Task: estimate the DFT (LDA) result for Ta₂NbV₃N₆ in No. 174 (remark: doubtful: it includes the strain energy of another functional's geometry).
Answer: mixing enthalpy with respect to P6̄ TaVN₂ and P6̄ NbVN₂ -5.669 meV atom⁻¹